Calculations on a Ge atom occupying a Si lattice site paired with O at an interstitial site in β-Si₃N₄ with HSE06 hybrid DFT (remark: the host may rearrange around Ge_Si–O_i(-2); shallow levels aren't counted) yield a minimum stable charge of -2 e.
With r2SCAN with HSE06 band edges, we obtain for an As atom occupying a S lattice site in BiGa₂S₄ in P4/nnc, No. 126 a (-/0) level relative to the valence band maximum of 0.95 eV and a (-/0) level's depth below the conduction band minimum of 2.35 eV.
Calculations on a (011) slab of ZrSnF₆ in P2/c, No. 13 (F termination above F and ZrF) with r2SCAN+rVV10 yield a mean tensile surface stress (τ_11 + τ_22)/2 of 0.0 N/m.
With HSE06 hybrid DFT, we obtain for a (110) slab of Ag₂BeSiTe₄ in I4̄, No. 82 (half a layer of AgBe termination above Te, from the bulk band edges) an ionization potential of 5.69 eV.
Calculations on Br on Se's site in Bi4(P2Se6)3 in P-1 (site 2i at 0.17 0.78 0.3) with r2SCAN+rVV10 with HSE06 band edges yield a (-/+) level relative to the valence band maximum of 1.44 eV and a (-/+) level's depth below the conduction band minimum of 0.60 eV.
With r2SCAN with HSE06 band edges, we obtain for H at an interstitial site in RbBiCr₄O₁₄ in P2₁/c, No. 14 a (0/+) level relative to the valence band maximum of 2.16 eV and a (0/+) level's depth below the conduction band minimum of 1.26 eV.
Calculations on an O antisite on the F site in Ba₂Y(CO₃)₂F₃ in Pbcn, No. 60 (on the 8d position, fractional coordinates 0.09, 0.15, 0.58) with r2SCAN with HSE06 band edges (remark: further charges may be stable) yield a (-/0) level relative to the valence band maximum of 2.11 eV and a (-/0) level's depth below the conduction band minimum of 5.26 eV.
Calculations on a missing I atom in CuC₃NH₄I in P1̄, No. 2 (equilibrated with the crystal's decomposition phases) with r2SCAN+rVV10 with HSE06 band edges (remark: further charges may be stable) yield a charge-state +1 formation energy (E_F at the VB maximum) of 0.18 eV, a charge-state 0 formation energy (E_F at the VB maximum) of 1.89 eV and a charge-state -1 formation energy (E_F at the VB maximum) of 3.48 eV.
Calculations on the (10-11) surface of Ba3SrIrO6 in R-3c (ending in O over BaSr, from the bulk band edges) with HSE06 hybrid DFT yield an ionization potential of 2.65 eV.
Calculations on a Mg atom occupying a Ga lattice site in La₃GaO₆ in Cmc2₁, No. 36 with HSE06 hybrid DFT yield a (-/0) level relative to the valence band maximum of 0.95 eV and a (-/0) level's depth below the conduction band minimum of 4.53 eV.
With r2SCAN+rVV10 with HSE06 band edges, we obtain for a Mg atom occupying a Cu lattice site in sulvanite-type Cu₃TaTe₄ a (0/+) level relative to the valence band maximum of 1.21 eV and a (0/+) level's depth below the conduction band minimum of 0.51 eV.
With HSE06 hybrid DFT, we obtain for Y(OH)₂I in P2₁/m, No. 11 a calculated monolayer energy gap of 3.57 eV.
With r2SCAN+rVV10, we obtain for the (001) surface of MgCl2·H2O in Pnma (ending in H over O) a surface LUMO depth below the bulk conduction band minimum of 0.24 eV and a mean tensile surface stress (τ_11 + τ_22)/2 of 0.0 N/m.
With HSE06 hybrid DFT, we obtain for a Ge atom occupying an Y lattice site paired with a native O interstitial in cubic Y₂O₃ (remark: Ge_Y–O_i(-1) is lower with its parts further apart) a binding energy E_b for Fermi energy at mid-gap (energy cost of separating the pair) of 0.44 eV.
Calculations on a S atom occupying a F lattice site in cubic perovskite CsCaF₃ with HSE06 hybrid DFT (remark: further charges may be stable) yield a (2+/3+) level relative to the valence band maximum of 2.10 eV, a (2+/3+) level's depth below the conduction band minimum of 7.14 eV, a (+/2+) level relative to the valence band maximum of 2.47 eV, a (+/2+) level's depth below the conduction band minimum of 6.77 eV, a (0/+) level relative to the valence band maximum of 3.48 eV and a (0/+) level's depth below the conduction band minimum of 5.76 eV.
Calculations on a Sr atom occupying a Hf lattice site paired with F at an interstitial site in m-HfO₂ with HSE06 hybrid DFT (remark: Sr_Hf–F_i(0) can rearrange into a lower defect; the host may rearrange around Sr_Hf–F_i(0); Sr_Hf–F_i can rearrange into a lower defect; the host may rearrange around Sr_Hf(+2); F_i(+1) can rearrange into a lower defect; F_i can rearrange into a lower defect) yield a binding energy E_b for Fermi level at the host's own trapped hole's level (energy cost of separating the pair) of 0.62 eV.
With r2SCAN meta-GGA, we obtain for a (011̄) slab of γ-CuMoO₄ in P1̄, No. 2 (3 O termination above O, from the bulk band edges) an E_vac − E_CBM of 5.07 eV.
Calculations on a (201̄) slab of BaV₂O₆ in C2/m, No. 12 (O termination above V) with r2SCAN meta-GGA yield an offset of occupied surface levels above the VB edge of 0.44 eV and a mean tensile surface stress (τ_11 + τ_22)/2 of -0.1 N/m.
With r2SCAN meta-GGA, we obtain for a (201̄) slab of Sr₈RhSi₂O₁₄ in C2, No. 5 (O termination above SiO) a mean E_surf of 1.05 J/m^2 and an average tensile surface stress (τ_11 + τ_22)/2 of 0.9 N/m.
With HSE06 hybrid DFT, we obtain for a N atom occupying an O lattice site paired with a Na atom occupying a Mg lattice site in MgO in Fm3̄m, No. 225 (remark: N_O–Na_Mg(+4) may not be converged; N_O(+4) may not be converged) a binding energy E_b for (N_O–Na_Mg)[4+] from N_O[4+] + Na_Mg[0] (energy cost of separating the pair) of 2.25 eV.
With r2SCAN meta-GGA, we obtain for a (101̄0) slab of ScOsGe in P6̄2m, No. 189 (Sc termination above Ge) a mean tensile surface stress (τ_11 + τ_22)/2 of 3.4 N/m.
Calculations on O vacancy in PdSeO4 in C2/c (site 8f at 0.18 0.08 0.78) with r2SCAN with HSE06 band edges (remark: further charges may be stable) yield a zero-phonon line for hole capture in charge state -1 of 2.25 eV, a Franck–Condon relaxation energy on hole trapping by the -1 charge state of 0.50 eV, an average vibrational quantum for hole capture by a center of charge -1 of 56 meV, a lower bound on the Huang–Rhys factor S for hole capture in charge state -1 of 8.9, a classical hole capture barrier (q = -1) of 1.55 eV and a peak emission energy E_em for hole capture at charge -1 (if radiative) of 1.75 eV.
With PBE0, we obtain for a missing N atom paired with H at an interstitial site in BN in F4̄3m, No. 216 (remark: v_N–H_i can rearrange into a lower defect) a (0/+) level relative to the valence band maximum of 3.77 eV.
Calculations on a self-localized hole in SrO₃ in Aea2, No. 41 with r2SCAN meta-GGA yield a self-trapping energy E_ST of 0.87 eV, an energy level above the valence band maximum of 2.12 eV, a distortion energy E_dist of 1.25 eV and a barrier height for site-to-site hopping of 0.42 eV.
With r2SCAN meta-GGA, we obtain for a randomly mixed alloy of Ta₀.₇₂₂Nb₀.₂₇₈Si₂ in P6₂22, No. 180 a mixing energy of -0.8 meV/atom, a regular-solution interaction parameter of -0.012 eV per shared site, a ρ of 8.15 g/cm³ and a departure of the cell volume from Vegard's law (positive if larger) of 0.0 %.
Calculations on an Al atom occupying a Sn lattice site in Janus SnSeS in P3m1, No. 156 with r2SCAN+rVV10 with HSE06 band edges yield a (-/0) level relative to the valence band maximum of 0.68 eV and a (-/0) level's depth below the conduction band minimum of 0.94 eV.
Calculations on a native O interstitial in M-YTaO₄ in C2/c, No. 15 (at the chemical potential limit most favorable to the defect) with r2SCAN with HSE06 band edges yield a defect formation energy E^f for a mid-gap Fermi level of 2.54 eV.
Calculations on the (100) surface of CdIn2S4 in Fd-3m (ending in half a plane of Cd over 2 S, from the bulk band edges) with r2SCAN meta-GGA yield an E_vac − E_CBM of 4.65 eV.
Calculations on a Mg atom occupying an Al lattice site in grossular (Ca₃Al₂Si₃O₁₂) with r2SCAN with HSE06 band edges (remark: further charges may be stable) yield a (-/0) level relative to the valence band maximum of 1.45 eV and a (-/0) level's depth below the conduction band minimum of 5.62 eV.
With r2SCAN meta-GGA, we obtain for the (100) surface of ScZrIn2 in P4/mmm (ending in 2 In over ScZr and, on the other side, ending in ScZr over 2 In) a mean E_surf of 1.49 J/m^2 and an average tensile surface stress (τ_11 + τ_22)/2 of 0.6 N/m.
Calculations on a Bi antisite on the In site in BiInSe₃ in R3m, No. 160 (at the chemical potential limit most favorable to the defect) with r2SCAN+rVV10 with HSE06 band edges (remark: further charges may be stable) yield a defect formation energy E^f for a mid-gap Fermi level of 0.09 eV.
Calculations on a Mo atom occupying an In lattice site paired with a missing In atom in bixbyite In₂O₃ with r2SCAN meta-GGA yield a metastable (+/2+) level relative to the valence band maximum of 0.28 eV and a metastable (0/+) level relative to the valence band maximum of 0.38 eV.